Computed values

| Formula | Space group | System | Method | Result | lab value |
|---|---|---|---|---|---|
| beta-Si₃N₄ | - | C on the N site (site 1 of 2), 1 out of 24 | PBEsol | unit-cell parameter a 7.671 Å; length of lattice vector c 2.906 Å; average bond length at the dopant site (3 nearest neighbors) 1.810 Å; relative change in mean atomic volume 0.946 % | - |
| pyrochlore Sn₂La₂O₇ | - | - | r²SCAN | unit-cell parameter a 10.73 Å | a = 10.703 Å (pyrochlore, neutron powder diffraction) |
| MoW₃SSe₇ | P3m1 | Sb on the Se site (site 7 of 7), 1 out of 28 | PBE+D3(BJ) | unit-cell parameter a 3.264 Å; length of lattice vector c 25.51 Å; average bond length at the dopant site (3 nearest neighbors) 2.760 Å; relative change in mean atomic volume 0.495 % | - |
| NaCl-type SnSe | - | - | PBE | unit-cell parameter a 6.062 Å; ρ 5.894 g/cc; avg. NN distance r_NN 3.031 Å; average distance from Sn to its 6 nearest neighbors 3.031 Å | a = 6.02 Å (halite, 298 K); SnSe (orthorhombic, Pnma): density 6.179 g/cm³ (300 K) |
| pyrite-type AuSb₂ | - | - | PBEsol | unit-cell parameter a 6.671 Å | a = 6.659 Å (aurostibite) |
| MoWS₂Se₂ | Cm | Sb on the S site (next to 1 Mo and 2 W), 1 out of 12 | r2SCAN+D3(BJ) | unit-cell parameter a 12.76 Å; unit-cell parameter b 3.258 Å; length of lattice vector c 5.643 Å; average bond length at the dopant site (3 nearest neighbors) 2.712 Å; relative change in mean atomic volume 1.162 % | - |
| vanadium cobalt silicide (VCoSi) | F4̄3m | Zn on the Si site, 1 out of 8 | PBE | unit-cell parameter a 5.436 Å; average bond length at the dopant site (4 nearest neighbors) 2.418 Å; relative change in mean atomic volume 1.043 % | - |
| NbTaSe₂Te₂ | Cm | - | PBE+D3(BJ) | unit-cell parameter a 13.19 Å; unit-cell parameter b 3.491 Å; length of lattice vector c 6.098 Å; ρ 8.153 g/cc; avg. NN distance r_NN 2.646 Å; lattice parameter β (conventional cell) 95.05 ° | - |
| orthorhombic TaLaO₄ | - | Ru on the Ta site, 1 out of 4 | PBEsol | unit-cell parameter a 3.909 Å; unit-cell parameter b 14.53 Å; length of lattice vector c 5.569 Å; average bond length at the dopant site (6 nearest neighbors) 1.950 Å; relative change in mean atomic volume -2.475 % | - |
| K4HgPAs | Cm | - | PBEsol | unit-cell parameter a 9.805 Å; unit-cell parameter b 5.661 Å; length of lattice vector c 9.671 Å; ρ 3.042 g/cc; avg. NN distance r_NN 2.928 Å; average distance from Hg to its 2 nearest neighbors 2.437 Å | - |
| TaHf₃Se₇Te | P3m1 | - | rVV10 | unit-cell parameter a 3.752 Å; length of lattice vector c 25.22 Å | - |
| InGa3Te4 | P3m1 | Pb substituting for Ga (site 1 of 3), 1 in 12 | PBE+D3(BJ) | unit-cell parameter a 4.169 Å; length of lattice vector c 16.82 Å; average bond length at the dopant site (4 nearest neighbors) 2.957 Å; relative change in mean atomic volume 2.195 % | - |
| Ru₃Al intermetallic | Immm | - | PBEsol | unit-cell parameter a 2.888 Å; unit-cell parameter b 4.323 Å; length of lattice vector c 8.559 Å; ρ 10.26 g/cc; avg. NN distance r_NN 2.508 Å; smallest interatomic separation 2.477 Å | - |
| fluorite PaO₂ | - | - | PBEsol | unit-cell parameter a 5.392 Å; ρ 11.14 g/cc; avg. NN distance r_NN 2.335 Å; average distance from O to its 4 nearest neighbors 2.335 Å | a = 5.505 Å, density 10.45 g/cm³ (298 K) |
| indium gallium nitride (InGaN₂) | P3m1 | - | LDA | unit-cell parameter a 3.319 Å; length of lattice vector c 5.449 Å; ρ 6.792 g/cc; avg. NN distance r_NN 1.975 Å; smallest interatomic separation 1.908 Å | - |
| HfWCN | P3m1 | - | PBEsol | unit-cell parameter a 2.970 Å; length of lattice vector c 5.760 Å | - |